First-principles data

1. Zr₆B₂CS₃ [C2/m]: r2SCAN meta-GGA average Bader volume per Zr atom 13.1 Å3, average Bader volume per B atom 16.9 Å3, average Bader volume per C atom 15.7 Å3, average Bader volume per S atom 22.0 Å3
2. Ca2Mg2Bi3 [C2/m]: r²SCAN+rVV10 average Bader volume per Ca atom 15.9 Å3, average Bader volume per Mg atom 8.2 Å3, average Bader volume per Bi atom 54.3 Å3
3. Zn₃Ga₂Al₂ intermetallic [P1̄]: r2SCAN meta-GGA average Bader volume per Zn atom 17.4 Å3, average Bader volume per Ga atom 19.7 Å3, average Bader volume per Al atom 13.4 Å3
4. C₅H₃AgO₃ [P2₁/c]: r²SCAN+rVV10 average Bader volume per Ag atom 19.2 Å3, average Bader volume per H atom 5.8 Å3, average Bader volume per C atom 9.2 Å3, average Bader volume per O atom 13.5 Å3
5. MgHf2Nb3N6 [C2/m]: r2SCAN meta-GGA average Bader volume per Mg atom 4.4 Å3, average Bader volume per Hf atom 10.2 Å3, average Bader volume per Nb atom 11.6 Å3, average Bader volume per N atom 11.9 Å3
6. TaPdAu₄ intermetallic [C2/m]: r2SCAN meta-GGA average Bader volume per Ta atom 13.4 Å3, average Bader volume per Pd atom 15.5 Å3, average Bader volume per Au atom 18.0 Å3
7. Li₇H₅O [Cmcm]: r2SCAN meta-GGA average Bader volume per Li atom 3.3 Å3, average Bader volume per O atom 18.6 Å3, average Bader volume per H atom 12.9 Å3
8. Ba₂Mg₂Pd intermetallic [C2/c]: r2SCAN meta-GGA average Bader volume per Ba atom 34.6 Å3, average Bader volume per Mg atom 24.0 Å3, average Bader volume per Pd atom 49.0 Å3
9. Tl3Mg2NiF9 [P-3m1]: r²SCAN+U average Bader volume per Tl atom 23.3 Å3, average Bader volume per Mg atom 4.7 Å3, average Bader volume per Ni atom 8.8 Å3, average Bader volume per F atom 12.9 Å3
10. Li3NiOF3 [P4/mmm]: r²SCAN+U average Bader volume per Li atom 2.8 Å3, average Bader volume per Ni atom 8.5 Å3, average Bader volume per O atom 11.7 Å3, average Bader volume per F atom 13.0 Å3
11. tetragonal AgO: r2SCAN meta-GGA average Bader volume per Ag atom 15.9 Å3, average Bader volume per O atom 11.0 Å3
12. Tl₃InU₂Se₆ (thallium indium uranium selenide) [C2/m]: r²SCAN+rVV10 average Bader volume per Tl atom 30.9 Å3, average Bader volume per In atom 19.2 Å3, average Bader volume per U atom 22.0 Å3, average Bader volume per Se atom 32.1 Å3
13. NiPtZnIn intermetallic [F4̄3m]: r2SCAN meta-GGA average Bader volume per Ni atom 13.0 Å3, average Bader volume per Pt atom 20.4 Å3, average Bader volume per Zn atom 11.6 Å3, average Bader volume per In atom 14.5 Å3
14. ScZrCS [P-3m1]: r2SCAN meta-GGA average Bader volume per Sc atom 9.9 Å3, average Bader volume per Zr atom 12.6 Å3, average Bader volume per C atom 16.7 Å3, average Bader volume per S atom 22.6 Å3
15. KLiZn₂O₃ (potassium lithium zinc oxide) [P4₂/mnm]: r2SCAN meta-GGA average Bader volume per K atom 18.0 Å3, average Bader volume per Li atom 2.6 Å3, average Bader volume per Zn atom 10.9 Å3, average Bader volume per O atom 14.9 Å3
16. C₁₆H₁₆Ag₂F₆N₂O₆S₄ [P1̄]: r²SCAN+rVV10 average Bader volume per F atom 15.5 Å3
17. Tl3SbSe3 [P213]: r²SCAN+rVV10 average Bader volume per Tl atom 29.8 Å3, average Bader volume per Sb atom 26.6 Å3, average Bader volume per Se atom 31.7 Å3
18. (C2H6OS)(CHBr3) [Cc]: r²SCAN+rVV10 average Bader volume per C atom 10.3 Å3, average Bader volume per H atom 6.2 Å3, average Bader volume per O atom 17.2 Å3, average Bader volume per S atom 17.8 Å3, average Bader volume per Br atom 34.8 Å3
19. Pd₅Au₇ intermetallic [C2/m]: r2SCAN meta-GGA average Bader volume per Pd atom 15.4 Å3, average Bader volume per Au atom 17.4 Å3
20. ZrPd9Ga2 [P4/mmm]: r2SCAN meta-GGA average Bader volume per Zr atom 12.2 Å3, average Bader volume per Pd atom 16.1 Å3, average Bader volume per Ga atom 12.2 Å3
21. ScTiP₂ (scandium titanium phosphide) [R3̄m]: r2SCAN meta-GGA average Bader volume per Sc atom 10.3 Å3, average Bader volume per Ti atom 9.8 Å3, average Bader volume per P atom 23.9 Å3
22. SrRh2Ge [Cmcm]: r2SCAN meta-GGA average Bader volume per Sr atom 17.7 Å3, average Bader volume per Rh atom 22.4 Å3, average Bader volume per Ge atom 16.7 Å3
23. CaLaNi intermetallic [Cmcm]: r2SCAN meta-GGA average Bader volume per Ca atom 26.0 Å3, average Bader volume per La atom 38.7 Å3, average Bader volume per Ni atom 23.7 Å3
24. La₆CoGe₂S₁₄ [P3]: r2SCAN meta-GGA average Bader volume per La atom 20.7 Å3, average Bader volume per Co atom 11.6 Å3, average Bader volume per Ge atom 12.1 Å3, average Bader volume per S atom 27.3 Å3
25. Ba2ScRuO6 [Fm-3m]: r2SCAN meta-GGA average Bader volume per Ba atom 21.1 Å3, average Bader volume per Sc atom 8.2 Å3, average Bader volume per Ru atom 9.7 Å3, average Bader volume per O atom 12.4 Å3
26. scheelite-type NdAsO₄: r2SCAN meta-GGA average Bader volume per Nd atom 15.8 Å3, average Bader volume per As atom 7.0 Å3, average Bader volume per O atom 13.4 Å3
27. YbIr [Pm-3m]: r2SCAN meta-GGA average Bader volume per Yb atom 13.5 Å3, average Bader volume per Ir atom 24.3 Å3
28. MnNi₆Al₅ intermetallic [Cmmm]: r2SCAN meta-GGA average Bader volume per Mn atom 10.8 Å3, average Bader volume per Ni atom 16.9 Å3, average Bader volume per Al atom 5.9 Å3
29. Y3MgIn2 [P4/mmm]: r2SCAN meta-GGA average Bader volume per Y atom 19.9 Å3, average Bader volume per Mg atom 26.4 Å3, average Bader volume per In atom 37.0 Å3
30. Ba₆Au₂Al intermetallic [Immm]: r2SCAN meta-GGA average Bader volume per Ba atom 37.9 Å3, average Bader volume per Au atom 41.9 Å3, average Bader volume per Al atom 60.1 Å3
31. K2CeTa5O15 [P4/mbm]: r²SCAN+U average Bader volume per K atom 18.7 Å3, average Bader volume per Ce atom 16.4 Å3, average Bader volume per Ta atom 9.0 Å3, average Bader volume per O atom 14.1 Å3
32. KCu(CO₃)F [Pmc2₁]: r²SCAN+U average Bader volume per K atom 18.0 Å3, average Bader volume per Cu atom 10.2 Å3, average Bader volume per C atom 3.6 Å3, average Bader volume per O atom 14.4 Å3, average Bader volume per F atom 14.5 Å3